Simulation summary

Calculations on the reaction APTES → C9H22NO3Si* + H* (by N-H scission; APTES = (3-aminopropyl)triethoxysilane) on amorphous HfO₂ surface bearing 6.7 OH groups per nm² (simulation cell cross-section 1.19 nm²) with ωB97M-V//r2SCAN+rVV10 (remark: not checked against measurements; one patch of a glass that a learned potential made) yield a reaction energy (from the separated reactants to the adsorbed products, with the surface annealed) of -1.23 eV.

Calculations on the gas-phase reaction SnH3(vinyl) → SnH4 + C2H2 with ωB97M-V//PBE0-D3(BJ) (remark: not checked against measurements) yield an activation enthalpy at 298 K (one step) of 351.1 kJ/mol, a Gibbs energy of activation at 298 K and 1 bar (one step) of 348 kJ/mol, a Gibbs energy of activation at 500 K and 1 bar (one step) of 345 kJ/mol and a Gibbs energy of activation at 700 K and 1 bar (one step) of 342 kJ/mol.

Calculations on a shorted capacitor of wurtzite Al0.67Sc0.33N (0001) between Mo(110) electrodes (8 cation planes thick, ordered alloy with zigzag chains of the rarer cation, bcc Mo strained to fit the film, abrupt single-domain model, with 1 N added for each outermost cation at its top interface, polarized away from the top interface) with PBEsol on r2SCAN+rVV10 geometries (remark: not checked against measurements; an electrode reconstructed) yield an out-of-plane electric field in the film (negative if it opposes the polarization) of -4.3 MV/cm.

With optB88-vdW on rev-vdW-DF2 geometries, we obtain for an ordered monolayer of the amine C18H39N (R-NH2 → RNH2*, R = octadecyl) on unfunctionalized TiN(100) (molecules packed at 3.74 per nm², 1 to a cell) (remark: not checked against measurements) a reaction energy per molecule (from the uncoated surface and the gas, negative if favourable) of -2.98 eV.

Calculations on a Ga atom (bonded to 4 O; 2.81 Å from the defect) at interstitial H (charge -1; as H on metal; nearest metals In at 1.9 Å, In at 2.0 Å, Ga at 2.8 Å, In at 3.0 Å and In at 3.1 Å) in amorphous InGaZnO_x (In/Ga/Zn molar ratio 4/1/1) with HSE06 on r2SCAN geometries (remark: such values missed their lab check; a learned potential made the glass; usually not the lowest form at this charge) yield a quadrupole coupling C_Q of ⁷¹Ga of 23.4 MHz.

With PBEsol + Boltzmann transport, we obtain for P-3m1 Pt2Al3(01-12) with one adsorbed H atom per cell (cell cross-section parallel to the surface: 151 Å²) (remark: the same calculation in r2SCAN missed its lab check on pure metals) a diffuseness 1 - p of electron scattering (share of drift momentum lost, 0 if specular) of 0.564, an added resistivity times thickness per surface of a thick film (averaged over current directions) of 16.11 μΩ cm nm, an added resistivity times thickness per surface of a thick film (current along [2-1-10]) of 5.04 μΩ cm nm, an added resistivity times thickness per surface of a thick film (current along [01-1-1]) of 27.50 μΩ cm nm, a diffuse-scattering cross-section per defect of 7.3 Å² and a rise in resistivity times thickness over the clean surface's, scaled to one defect per nm² of 2.08 μΩ cm nm.

Calculations on a SrMoO₃/t-PbTiO₃ (P4mm)/SrMoO₃ (001) junction with SrO-terminated electrodes at zero bias (short circuit) (17-cation-layer film, TiO₂ termination, SrMoO₃ (cubic perovskite) strained to the film lattice, abrupt monodomain model) with r2SCAN+rVV10 (remark: the same calculation in HSE06 missed its lab check; sensitive to the k-mesh; carriers spilled into the film in r2SCAN+rVV10, so barriers and fields reflect a pinned band edge, not the interface) yield an electron barrier (interface that the polarization points away from) of 0.56 eV, an electron barrier (interface that the polarization points toward) of -0.56 eV, a hole barrier (interface that the polarization points away from) of 1.39 eV and a hole barrier (interface that the polarization points toward) of 2.52 eV.

Calculations on Ni(111) with adsorbed SiF₄ and no other surface species or termination layer (associative (non-dissociative) adsorption at 1.20 nm⁻²) with rev-vdW-DF2 (remark: the same calculation in r2SCAN+rVV10 missed its lab check) yield an adsorption energy (negative if bound) of -0.20 eV.